Simulation summary

| Formula | Symmetry | System | Theory | Remark | Result |
|---|---|---|---|---|---|
| hexagonal Cu₃LaPt₂ | P6/mmm | -1.6% axial strain in the [11̄00] direction | PET-OMat-S (machine-learned potential) | - | mean atomic volume 17.1 Å3/atom |
| In6Al2P7As | P3m1 | - | DFT (r2SCAN) | - | enthalpy of formation -0.43 eV/atom |
| dyscrasite (Ag₃Sb) | Pmm2 | +0.8% axial strain in the [100] direction | SevenNet-l3i5 (machine-learned potential) | doubtful: it relaxed to a cell whose proportions differ from the given one's by over 8% | E_strain 0.043 meV per atom; σ (uniaxial, tension positive) 0.083 GPa |
| orthorhombic Cl₄I₄NbSb | Pmmm | - | PBE+D3(BJ) | - | mean atomic volume 30.8 Å3/atom |
| NbW3S7Se | Cm | -2% uniaxial strain along [100] | PBE+D3(BJ) | - | electronic density of states near the Fermi level (within about 0.4 eV) 0.232 states/eV per atom; E_strain 1.942 meV per atom; σ (uniaxial, tension positive) -1.615 GPa |
| CdCoF4 | Cmmm | - | vdW-DF-cx | - | lowest zone-center optical phonon frequency (negative if imaginary) -67.10 cm-1 |
| InSe | - | atomically thin sheet, +2% in-plane biaxial strain | PET-MAD-S 1.6 (machine-learned potential) | - | lowest zone-center optical phonon frequency (negative if imaginary) 33.10 cm-1 |
| monoclinic CdPb₃Se₄ | C2/m | +3% isotropic strain within the (100) plane | DFT (r2SCAN) | - | mean atomic volume 28.6 Å3/atom |
| orthorhombic CdMgSSe | Pmm2 | +0.5% axial strain in the [010] direction | DFT (PBEsol) | - | lattice constant a 4.169 Å; b-axis lattice constant 4.189 Å; lattice constant c 17.45 Å; density 4.049 g/cm^3; average nearest-neighbor distance 2.520 Å; shortest Mg nearest-neighbour distance 2.463 Å |
| trigonal HfMo₃N₆W₂ | P3̄m1 | +2.25% isotropic strain within the (112̄0) plane | PET-OMAD-S (machine-learned potential) | - | E_strain 20.81 meV per atom; mean in-plane stress (negative in compression) 14.20 GPa |
| trigonal GaIn₃S₂Se₂ | P3m1 | -1% isotropic strain within the (0001) plane | PBE+D3(BJ) | - | calculated Eg (direct) 0.760 eV |
| W2Mo2S7Se | Cm | +1% uniaxial strain along [001] | MACE-MPA-0+D3(BJ) (machine-learned potential) | - | mean atomic volume 18.3 Å3/atom |
| Sr2HfPbO6 | Fm-3m | - | revTPSS | doubtful: it includes the strain energy of another functional's geometry | enthalpy of formation -2.52 eV/atom |
| hexagonal O₆PdSc₂Sn | P6̄m2 | - | MACE-MPA-0 (machine-learned potential) | - | lowest zone-center optical phonon frequency (negative if imaginary) 75.05 cm-1 |
| Na3WN3 | Cc | +0.5% biaxial strain in the (010) plane | DFT (PBE) | - | E_strain 0.177 meV per atom; mean in-plane stress (negative in compression) 0.465 GPa |
| trigonal GaN₆Sc₅ | P3̄m1 | - | MACE-MPA-0 (machine-learned potential) | - | incompressibility 199 GPa |